## CuAu-ordered AlGaN2, [100], [001] shear strain component = +2.25%
TASK results
calculated smallest direct gap: 4.115 eV

## CdCaSrAsSb in Cmc2_1, +2% strain applied along the [100] axis
optB88-vdW results
calculated smallest direct gap: 0.591 eV

## B1 NaF, +1.5% isotropic strain within the (111) plane
HSE results
calculated smallest direct gap: 8.478 eV
experiment: unstrained NaF (Fm-3m): band gap 11.5 eV

## KRb4H5 in R-3m, -3% biaxial strain in (0001), no Poisson relaxation
HSE results
calculated smallest direct gap: 3.969 eV

## SiS2 in P4_2/nmc, keeping the GeS2 lattice
DD-PBE0 results
calculated smallest direct gap: 3.193 eV

## BaScAgS2Se in Cmcm, at 3 GPa
optB88-vdW results
calculated smallest direct gap: 1.219 eV

## LaInAl2N4 in I-4, on the lattice of YInAl2N4
TPSS results
calculated smallest direct gap: 1.339 eV

## wurtzite CdS in P6_3mc
DSH results
calculated smallest direct gap: 2.586 eV
experiment: band gap 2.5 eV (wurtzite, bulk)